Relaxed structures from a DFT study of these cases:
- an O vacancy with added F near the interface of amorphous ZrO2 on amorphous Al2O3
- an O vacancy near the interface of amorphous ZrO2 on amorphous Al2O3

They can include metastable forms and reference structures, such as a clean host or a free molecule. Learned potentials proposed many of the starting structures, and made any amorphous part.

A periodic cell (Al52FO157Zr40, charge -1), relaxed in r2SCAN:
250
Lattice="11 0 0 0 11 0 0 0 23.5601" pbc="T T T"
O 0.708 4.502 0.066
Zr 0.042 6.572 0.124
Al 3.277 7.138 0.086
Zr 4.619 2.229 0.429
O 6.892 7.189 0.405
Zr 1.12 9.48 0.352
O 2.339 0.171 0.535
O 9.614 3.079 0.481
O 3.734 5.421 0.539
Zr 8.141 1.759 0.818
O 10.157 8.387 0.913
Zr 4.493 9.967 1.043
Zr 8.024 8.662 1.194
O 1.693 7.553 1.262
O 4.359 7.779 1.426
O 8.544 10.907 1.438
O 7.429 4.978 1.493
O 0.837 1.92 1.62
Zr 5.395 5.826 1.848
O 6.289 9.762 1.772
O 4.413 1.054 2.002
O 4.995 3.676 1.977
Zr -0.001 3.792 2.105
O 10.356 5.835 2.058
O 0.753 9.878 2.307
O 7.038 1.72 2.631
Zr 2.047 0.578 2.739
O 3.317 9.863 2.708
Zr 10.492 8.048 2.932
O 1.694 4.233 2.959
Zr 8.421 5.497 3.188
Zr 2.943 7.924 3.224
O 8.564 9.096 3.235
O 6.705 6.805 3.301
Zr 7.4 10.801 3.333
O 3.952 6.165 3.368
O 9.531 3.635 3.543
Zr 5.196 2.428 3.583
O 1.24 6.961 3.929
O 3.313 1.571 4.116
O 6.956 4.039 4.183
O 8.961 0.714 4.35
O 0.949 0.755 4.44
O 9.456 6.958 4.419
Zr 2.666 4.932 4.49
O 6.108 9.671 4.524
O 4.406 3.93 4.712
O 0.028 9.029 4.845
Zr 7.491 7.986 4.905
Zr 8.352 2.598 4.975
O 3.428 8.414 5.144
O 6.401 1.628 5.222
Zr 10.393 10.796 5.523
O 1.722 3.384 5.58
O 7.517 6.1 5.785
Zr 0.188 7.17 5.764
O 8.614 9.475 5.815
Zr 2.316 1.429 5.932
Zr 5.907 4.772 5.95
O 1.757 5.857 6.137
Zr 4.776 9.471 6.153
O 10.095 2.053 6.283
O 4.137 0.445 6.399
O 10.27 5.449 6.491
O 4.299 5.979 6.531
O 7.785 3.581 6.679
O 6.444 8.357 6.674
O 1.315 10.862 6.761
O 4.907 3.303 7.182
Zr 0.745 4.136 7.197
Zr 5.823 1.44 7.351
O 1.068 8.046 7.403
O 7.824 0.785 7.543
Zr 8.494 5.393 7.585
O 9.973 10.477 7.622
Zr 2.944 6.878 7.655
Zr 7.865 9.566 7.689
O 1.688 2.364 7.912
O 6.469 5.355 8.013
O 8.917 7.562 7.985
O 3.731 8.763 7.987
O 5.849 10.385 8.018
Zr 9.549 1.621 8.2
O 10.06 3.742 8.445
Zr 0.78 9.843 8.412
O 1.601 5.433 8.549
Zr 5.137 4.288 8.977
O 4.123 1.1 9.119
O 6.257 2.471 9.141
O 4.09 6.094 9.432
O 0.059 0.802 9.509
Zr 4.337 10.067 9.528
O 8.639 5.569 9.633
O 8.473 9.541 9.706
Zr 2.169 1.768 9.82
O 3.278 3.638 9.824
O 2.222 10.478 9.767
Zr 9.425 7.5 9.986
O 8.935 2.161 10.097
O 0.085 8.726 10.056
O 5.781 8.5 10.223
O 2.298 7.398 10.37
Zr 2.147 5.281 10.485
Zr 9.627 4.032 10.588
O 0.859 3.647 10.663
Zr 5.371 1.889 10.848
O 5.741 10.953 10.897
O 5.642 4.077 11.031
O 10.683 6.065 11.103
Zr 4.369 7.318 11.078
Zr 7.253 9.661 11.284
Zr 10.145 0.808 11.41
O 3.535 1.657 11.512
O 3.629 9.162 11.468
O 8.31 7.784 11.623
Zr 1.521 8.953 11.599
O 1.184 1.366 11.829
O 8.175 0.405 11.991
O 8.301 4.42 12.195
O 3.277 5.898 12.227
O 10.13 2.679 12.259
O 10.864 10.057 12.331
Al 0.829 3.128 12.397
Al 6.623 4.079 12.422
F 6.071 6.687 12.372
O 6.359 2.296 12.845
Al 10.803 6.268 12.867
Al 2.647 1.195 12.964
O 1.153 7.45 13.053
O 0.648 4.75 13.222
Al 7.566 7.329 13.208
O 7.008 9.091 13.262
O 2.061 10.435 13.42
Al 8.127 1.383 13.512
O 2.166 2.876 13.572
O 9.142 6.336 13.707
O 4.189 0.654 13.835
Al 2.777 6.583 13.826
O 9.772 0.73 13.921
O 6.663 4.699 14.06
O 3.574 8.192 14.137
Al 0.263 10.659 14.069
Al 8.467 4.615 14.177
Al 5.549 1.605 14.338
Al 3.552 10.007 14.428
O 8.62 2.851 14.466
O 6.957 0.556 14.635
O 4.388 5.905 14.693
Al 1.503 4.056 14.85
Al 6.844 9.797 14.865
O 6.787 7.264 14.951
O 0.827 1.173 15.093
Al 10.195 2.109 15.118
O 1.946 5.797 15.246
Al 4.928 7.57 15.21
Al 5.436 4.685 15.318
O 5.187 9.51 15.438
O 10.78 9.629 15.421
O 5.209 2.898 15.502
O 10.801 3.823 15.496
O 8.185 9.216 15.854
O 8.428 5.206 15.988
O 3.006 10.728 15.954
Al 8.184 7.346 16.135
Al 2.163 1.286 16.237
O 2.359 3.15 16.174
O 9.955 7.088 16.407
O 9.604 1.218 16.529
Al 10.212 5.173 16.625
Al 9.321 10.417 16.568
Al 0.044 8.45 16.707
O 4.351 7.419 16.875
Al 2.21 6.213 16.989
O 5.866 4.898 17.069
Al 4.352 10.285 17.151
O 5.237 0.765 17.252
Al 5.473 2.427 17.267
O 1.626 7.898 17.315
O 7.22 2.825 17.534
Al 7.645 4.621 17.519
O 0.678 5.488 17.541
O 7.36 7.178 17.713
Al 8.476 1.632 17.784
O 10.331 9.684 17.838
O 8.008 10.95 17.843
O 2.441 1.501 17.94
Al 2.518 3.344 17.961
O 3.173 5.164 18.043
Al 5.624 7.653 18.04
O 9.549 4.311 18.095
O 5.575 9.387 18.22
O 3 10.049 18.384
O 4.37 3.141 18.53
Al 4.878 4.969 18.619
Al 2.157 8.632 18.849
Al 6.955 10.167 18.978
O 1.135 3.521 19.12
Al 0.122 5.031 19.227
O 9.127 2.013 19.343
O 7.609 5.085 19.255
O 5.306 6.569 19.359
Al 2.666 0.471 19.451
Al 8.016 6.909 19.483
Al 10.679 10.342 19.458
O 9.759 6.783 19.616
O 0.839 0.598 19.753
Al 8.796 3.796 19.782
O 7.684 8.771 19.773
O 0.694 8.948 19.794
O 1.145 6.206 20.14
O 3.058 7.897 20.138
O 6.697 0.404 20.277
O 2.724 1.984 20.45
Al 0.969 2.281 20.376
O 5.315 4.394 20.386
Al 3.952 3.192 20.576
Al 0.023 7.515 20.558
O 9.429 10.715 20.614
Al 8.271 1.225 20.748
O 10.233 4.231 20.722
O 3.727 10.615 20.752
Al 2.7 6.298 20.999
O 7.834 2.999 21.066
Al 5.685 6.025 21.159
O 7.266 6.867 21.203
O 2.976 4.514 21.334
Al 5.262 0.25 21.441
Al 3.952 8.852 21.375
Al 7.224 8.604 21.494
O 5.043 2.188 21.565
O 5.648 9.335 21.654
Al 6.362 3.388 21.842
O 4.316 6.929 21.915
O 0.416 2.395 22.067
O 0.059 8.047 22.228
Al 9.464 10.524 22.394
O 8.43 0.944 22.505
Al 10.326 3.852 22.532
O 6.315 4.992 22.55
O 1.949 6.357 22.641
O 8.353 9.193 22.677
O 9.382 5.506 22.918
O 3.116 8.912 23.019
O 0.035 10.95 23.045
Al 2.484 4.545 23.109
O 5.095 0.327 23.211
O 2.747 2.773 23.415
Al 7.684 5.7 23.42
Al 1.25 1.52 23.458
O 6.565 2.645 23.498

A periodic cell (Al52FO157Zr40, charge +2, net moment 1 μB), relaxed in r2SCAN:
250
Lattice="11 0 0 0 11 0 0 0 23.5601" pbc="T T T"
O 0.716 4.515 0.109
Zr 0.022 6.544 0.185
Zr 1.118 9.479 0.301
Zr 4.613 2.252 0.431
O 2.321 0.149 0.495
O 9.606 3.091 0.511
O 3.842 5.371 0.491
O 6.963 7.172 0.531
Zr 8.103 1.8 0.793
O 9.889 8.178 0.997
Zr 7.927 8.859 1.01
Zr 4.417 10.003 1.026
O 1.38 7.638 1.446
O 4.317 7.746 1.43
O 8.508 10.917 1.375
O 0.845 1.928 1.618
O 7.453 4.936 1.588
O 6.226 9.771 1.767
Zr 5.407 5.755 1.9
O 4.304 1.041 1.988
O 4.995 3.643 2.031
Zr 10.986 3.777 2.148
O 10.197 5.761 2.086
O 0.589 9.958 2.246
O 6.942 1.623 2.577
Zr 2.017 0.593 2.74
O 3.191 9.821 2.658
Zr 10.644 8.166 2.921
O 1.661 4.293 2.983
O 8.473 8.961 3.083
Zr 2.976 7.878 3.241
Zr 8.347 5.349 3.377
O 3.955 6.106 3.377
O 6.684 6.692 3.361
Zr 7.41 10.772 3.352
Zr 5.171 2.341 3.598
O 9.53 3.585 3.621
O 1.218 7.035 3.946
O 3.295 1.54 4.127
O 6.981 3.941 4.213
O 8.993 0.691 4.276
O 9.455 6.988 4.323
O 0.943 0.757 4.447
Zr 2.696 4.884 4.541
O 6.097 9.643 4.489
O 4.426 3.864 4.723
O 0.001 9.051 4.813
Zr 7.5 7.958 4.868
Zr 8.355 2.513 5.051
O 3.455 8.39 5.134
O 6.429 1.536 5.207
Zr 10.393 10.819 5.534
O 1.728 3.359 5.592
O 7.587 6.009 5.691
O 8.592 9.507 5.739
Zr 0.133 7.154 5.766
Zr 2.324 1.403 5.958
Zr 5.887 4.76 5.956
O 1.715 5.853 6.107
Zr 4.795 9.458 6.148
O 10.082 1.996 6.295
O 4.148 0.431 6.396
O 10.248 5.402 6.438
O 4.246 5.936 6.45
O 6.465 8.309 6.635
O 7.772 3.524 6.725
O 1.313 10.842 6.754
O 4.922 3.292 7.19
Zr 0.738 4.125 7.198
Zr 5.826 1.424 7.375
O 1.06 8.042 7.369
O 7.828 0.771 7.553
Zr 8.496 5.347 7.575
Zr 2.929 6.88 7.613
Zr 7.873 9.545 7.649
O 9.964 10.455 7.612
O 1.67 2.348 7.916
O 8.955 7.527 7.912
O 6.447 5.379 7.951
O 3.733 8.747 7.967
O 5.862 10.349 7.989
Zr 9.543 1.609 8.242
O 10.05 3.741 8.443
Zr 0.766 9.831 8.404
O 1.587 5.448 8.523
Zr 5.157 4.285 8.986
O 4.131 1.08 9.105
O 6.267 2.466 9.153
O 4.085 6.094 9.402
O 0.049 0.788 9.526
Zr 4.346 10.052 9.517
O 8.596 5.559 9.618
O 8.459 9.493 9.658
Zr 2.174 1.774 9.824
O 3.289 3.637 9.782
O 2.21 10.455 9.78
Zr 9.411 7.489 9.945
O 0.077 8.707 10.028
O 8.947 2.174 10.133
O 5.791 8.49 10.212
Zr 2.169 5.285 10.445
O 2.296 7.405 10.371
Zr 9.613 4.061 10.606
O 0.88 3.671 10.656
Zr 5.385 1.871 10.858
O 5.759 10.939 10.868
O 5.624 4.069 11.039
O 10.636 6.051 11.097
Zr 4.378 7.323 11.058
Zr 7.278 9.663 11.264
Zr 10.158 0.867 11.452
O 3.542 1.655 11.499
Zr 1.53 9.022 11.529
O 3.647 9.166 11.458
O 8.311 7.774 11.593
O 1.198 1.405 11.845
O 8.186 0.408 12.001
O 8.263 4.437 12.229
O 3.271 5.925 12.224
O 10.167 2.769 12.289
O 10.888 10.091 12.304
Al 0.873 3.192 12.401
Al 6.587 4.075 12.442
F 6.064 6.643 12.379
Al 10.752 6.292 12.848
O 6.357 2.287 12.862
Al 2.66 1.208 12.969
O 1.07 7.511 13.039
O 0.74 4.851 13.239
Al 7.564 7.326 13.171
O 7.013 9.078 13.232
O 2.086 10.426 13.425
Al 8.139 1.369 13.539
O 2.219 2.918 13.56
O 9.114 6.345 13.711
Al 2.57 6.683 13.681
O 4.212 0.638 13.803
O 9.816 0.763 13.892
O 6.604 4.635 14.115
O 3.563 8.134 14.117
Al 0.293 10.662 14.058
Al 8.448 4.609 14.189
Al 5.571 1.561 14.331
Al 3.582 10 14.422
O 8.627 2.849 14.484
O 6.973 0.52 14.649
O 4.46 5.753 14.693
Al 6.857 9.752 14.847
Al 1.582 4.074 14.852
O 6.764 7.25 14.918
O 0.886 1.194 15.057
Al 10.244 2.136 15.096
O 2.203 5.807 15.235
Al 4.931 7.561 15.167
Al 5.479 4.499 15.445
O 5.184 9.462 15.394
O 10.805 9.643 15.415
O 10.859 3.858 15.468
O 5.245 2.728 15.637
O 8.203 9.191 15.838
O 8.448 5.209 15.98
O 3.103 10.8 15.961
Al 8.208 7.32 16.089
Al 2.188 1.326 16.234
O 2.416 3.177 16.176
O 9.989 7.088 16.38
O 9.689 1.233 16.514
Al 10.27 5.206 16.613
Al 9.333 10.423 16.558
Al 0.064 8.459 16.708
O 4.283 7.253 16.797
Al 2.376 6.284 17.022
O 5.884 4.882 17.12
Al 4.29 10.305 17.241
O 1.65 7.931 17.342
Al 5.552 2.317 17.422
Al 7.679 4.679 17.547
O 0.776 5.525 17.489
O 5.382 0.631 17.637
O 7.276 2.849 17.564
O 7.35 7.118 17.651
O 8.023 0.009 17.775
Al 8.565 1.674 17.764
O 10.343 9.686 17.832
O 2.501 1.525 17.936
Al 2.549 3.366 17.973
Al 5.598 7.552 17.967
O 9.601 4.408 18.112
O 3.214 5.142 18.105
O 5.474 9.264 18.133
O 2.928 10.079 18.419
O 4.419 3.114 18.588
Al 4.912 4.922 18.68
Al 6.768 10.316 18.783
Al 2.098 8.662 18.904
O 1.143 3.546 19.095
Al 0.163 5.062 19.195
O 9.171 2.063 19.339
O 7.625 5.128 19.284
O 5.299 6.553 19.343
Al 8.01 7.005 19.432
Al 10.655 10.377 19.439
Al 2.629 0.519 19.474
O 9.738 6.896 19.631
O 7.594 8.899 19.591
O 0.805 0.651 19.723
Al 8.815 3.844 19.801
O 0.664 8.999 19.873
O 6.659 0.44 20.248
O 1.11 6.246 20.19
O 3.039 7.918 20.166
Al 0.913 2.331 20.37
O 2.677 2.023 20.477
O 5.303 4.414 20.454
Al 3.917 3.213 20.627
Al 10.986 7.56 20.624
O 9.403 10.767 20.582
Al 8.235 1.263 20.697
O 10.27 4.24 20.73
O 3.704 10.662 20.764
O 7.804 3.022 21.027
Al 2.679 6.319 21.02
Al 5.765 6.076 21.132
O 7.264 7.023 21.128
Al 7.213 8.765 21.303
Al 5.25 0.304 21.443
O 2.938 4.546 21.357
Al 3.946 8.915 21.35
O 5.022 2.221 21.608
O 5.63 9.396 21.661
Al 6.355 3.45 21.829
O 4.372 6.948 21.89
O 0.399 2.403 22.087
O 0.077 8.073 22.326
Al 9.46 10.62 22.34
O 8.409 1.016 22.478
Al 10.329 3.858 22.548
O 6.431 5.069 22.521
O 8.32 9.29 22.572
O 2.01 6.407 22.737
O 9.394 5.501 22.926
O 3.134 8.894 23.033
O 0.018 10.948 23.043
Al 2.487 4.556 23.135
O 5.103 0.356 23.23
Al 1.255 1.534 23.449
O 2.742 2.781 23.426
O 6.549 2.727 23.501
Al 7.736 5.679 23.523
Al 3.514 7.092 23.513

A periodic cell (Al52FO157Zr40, charge +3), relaxed in r2SCAN:
250
Lattice="11 0 0 0 11 0 0 0 23.5601" pbc="T T T"
O 0.705 4.501 0.131
Al 3.279 7.128 0.078
Zr 0.023 6.547 0.153
Zr 4.609 2.251 0.415
Zr 1.106 9.457 0.37
O 9.607 3.091 0.514
O 3.731 5.402 0.535
O 7.075 7.231 0.495
O 2.31 0.139 0.571
Zr 8.118 1.802 0.811
O 10.095 8.277 1.044
Zr 4.467 9.979 1.022
Zr 8.04 8.875 1.058
O 1.665 7.541 1.267
O 4.374 7.769 1.406
O 8.569 10.931 1.423
O 7.443 4.961 1.577
O 0.854 1.931 1.663
O 6.304 9.791 1.746
Zr 5.354 5.775 1.861
O 4.352 1.069 1.983
O 4.998 3.666 1.988
O 10.221 5.858 2.11
Zr 0.008 3.788 2.152
O 0.772 9.788 2.392
O 6.979 1.641 2.603
O 3.348 9.868 2.704
Zr 2.081 0.576 2.763
O 1.629 4.327 3.045
Zr 10.659 8.026 3.044
O 8.512 8.932 3.115
Zr 3 7.926 3.228
Zr 8.301 5.333 3.375
O 3.96 6.139 3.368
O 6.672 6.702 3.357
Zr 7.422 10.782 3.37
Zr 5.173 2.384 3.582
O 9.493 3.576 3.566
O 1.286 7.037 3.9
O 3.319 1.546 4.133
O 6.951 3.939 4.216
O 9.017 0.681 4.281
O 9.409 6.944 4.397
O 0.97 0.736 4.458
O 6.12 9.626 4.5
Zr 2.645 5.014 4.589
O 4.389 3.913 4.676
Zr 7.473 7.94 4.875
Zr 8.358 2.502 5.025
O 10.945 8.94 4.954
O 3.476 8.416 5.137
O 6.429 1.509 5.181
Zr 10.432 10.826 5.541
O 1.804 3.401 5.621
O 7.527 5.991 5.707
O 8.601 9.509 5.719
Zr 5.815 4.772 5.948
Zr 2.339 1.418 5.968
Zr 10.859 7.138 6.096
O 1.568 5.921 6.166
Zr 4.782 9.463 6.181
O 10.082 1.989 6.278
O 10.172 5.159 6.292
O 4.137 0.438 6.402
O 4.138 5.929 6.413
O 7.707 3.451 6.719
O 6.499 8.334 6.673
O 1.304 10.857 6.767
O 4.867 3.3 7.177
Zr 0.732 4.107 7.193
Zr 5.813 1.469 7.358
O 7.825 0.796 7.541
Zr 8.487 5.231 7.545
O 1.099 8.096 7.454
Zr 2.867 6.902 7.648
Zr 7.836 9.684 7.608
O 9.951 10.472 7.611
O 9.39 7.297 7.698
O 1.636 2.327 7.918
O 6.424 5.366 7.934
O 3.769 8.746 7.978
O 5.856 10.399 7.981
Zr 9.565 1.617 8.239
O 10.026 3.728 8.441
O 1.531 5.45 8.547
Zr 0.774 9.878 8.453
Zr 5.129 4.29 8.995
O 4.152 1.103 9.111
O 6.272 2.492 9.133
O 4.066 6.097 9.396
O 0.039 0.773 9.527
O 8.409 9.288 9.53
Zr 4.343 10.061 9.534
O 8.586 5.56 9.581
Zr 2.194 1.784 9.831
O 3.257 3.653 9.773
O 2.237 10.497 9.765
Zr 9.469 7.418 9.922
O 8.933 2.154 10.116
O 0.076 8.716 10.065
O 5.783 8.484 10.214
O 2.276 7.397 10.356
Zr 2.132 5.285 10.469
Zr 9.605 4.036 10.61
O 0.855 3.652 10.652
Zr 5.428 1.859 10.85
O 5.792 10.923 10.851
O 5.618 4.073 11.027
O 10.661 6.044 11.092
Zr 4.382 7.307 11.056
Zr 7.296 9.602 11.231
Zr 10.17 0.835 11.449
O 3.636 9.153 11.441
O 3.582 1.682 11.507
O 8.383 7.761 11.59
Zr 1.53 8.957 11.615
O 1.221 1.394 11.819
O 8.201 0.355 11.955
O 8.284 4.43 12.178
O 3.27 5.915 12.214
O 10.149 2.715 12.267
F 6.107 6.645 12.324
O 10.894 10.075 12.32
Al 0.854 3.152 12.396
Al 6.604 4.096 12.419
O 6.389 2.29 12.831
Al 10.793 6.274 12.865
Al 2.678 1.215 12.958
O 1.144 7.457 13.041
O 0.676 4.775 13.219
Al 7.588 7.31 13.17
O 7.005 9.067 13.199
O 2.079 10.449 13.418
Al 8.129 1.369 13.49
O 2.184 2.891 13.578
O 9.141 6.324 13.702
O 4.205 0.659 13.832
Al 2.757 6.603 13.811
O 9.799 0.75 13.88
O 6.653 4.684 14.068
O 3.574 8.2 14.122
Al 0.287 10.671 14.068
Al 8.459 4.61 14.185
Al 5.571 1.605 14.328
O 8.624 2.848 14.449
Al 3.565 10.015 14.427
O 6.968 0.535 14.61
O 4.386 5.898 14.666
Al 6.851 9.769 14.819
Al 1.516 4.084 14.851
O 6.787 7.278 14.922
O 0.84 1.194 15.087
Al 10.203 2.128 15.1
Al 4.933 7.573 15.181
Al 5.419 4.666 15.316
O 1.961 5.827 15.252
O 5.193 9.513 15.43
O 10.791 9.647 15.414
O 5.208 2.875 15.516
O 10.808 3.848 15.495
O 8.197 9.217 15.822
O 8.437 5.213 15.986
O 3.029 10.761 15.963
Al 8.19 7.358 16.11
Al 2.174 1.322 16.227
O 2.367 3.18 16.18
O 9.964 7.099 16.402
O 9.618 1.232 16.508
Al 9.319 10.429 16.545
Al 10.229 5.211 16.615
Al 0.049 8.468 16.7
O 4.327 7.387 16.845
Al 2.261 6.263 16.987
O 5.845 4.902 17.068
Al 4.359 10.3 17.153
Al 5.481 2.448 17.29
O 1.626 7.928 17.337
O 5.234 0.779 17.358
O 7.229 2.854 17.519
Al 7.624 4.647 17.493
O 0.705 5.522 17.542
O 7.355 7.177 17.691
Al 8.482 1.655 17.753
O 10.325 9.697 17.828
O 7.993 10.98 17.797
O 2.465 1.536 17.94
Al 2.526 3.392 17.961
Al 5.614 7.645 18.011
O 9.571 4.379 18.125
O 3.179 5.189 18.062
O 5.557 9.375 18.2
O 2.995 10.071 18.399
O 4.378 3.169 18.572
Al 4.88 4.991 18.634
Al 2.132 8.653 18.88
Al 6.928 10.21 18.924
O 1.143 3.56 19.121
Al 0.123 5.088 19.24
O 7.629 5.111 19.237
O 9.112 2.054 19.321
Al 2.653 0.51 19.45
O 5.307 6.589 19.358
Al 10.672 10.379 19.427
Al 8.026 6.964 19.458
O 9.763 6.806 19.65
O 0.829 0.647 19.72
O 7.704 8.83 19.715
Al 8.812 3.818 19.789
O 0.679 8.993 19.838
O 1.14 6.253 20.16
O 3.059 7.922 20.153
O 6.688 0.425 20.259
Al 0.936 2.321 20.387
O 5.349 4.431 20.425
O 2.707 2.018 20.458
Al 3.965 3.213 20.565
Al 0.016 7.555 20.605
O 9.433 10.79 20.581
Al 8.245 1.275 20.724
O 10.262 4.221 20.735
O 3.713 10.65 20.749
Al 2.699 6.314 21.003
O 7.828 3.043 21.065
Al 5.704 6.077 21.183
O 7.265 6.936 21.168
O 2.986 4.53 21.328
Al 5.268 0.289 21.429
Al 7.238 8.674 21.417
Al 3.952 8.865 21.388
O 5.047 2.216 21.57
O 5.649 9.367 21.652
Al 6.359 3.454 21.844
O 4.314 6.956 21.936
O 0.409 2.393 22.096
O 0.052 8.07 22.302
Al 9.498 10.623 22.335
O 8.424 0.999 22.495
Al 10.323 3.844 22.555
O 6.347 5.061 22.594
O 1.937 6.345 22.649
O 8.382 9.28 22.604
O 9.394 5.493 22.929
O 3.096 8.922 23.032
Al 2.47 4.541 23.105
O 0.033 10.954 23.086
O 5.077 0.345 23.204
O 2.732 2.766 23.414
Al 1.245 1.52 23.487
O 6.556 2.695 23.498
Al 7.727 5.687 23.507
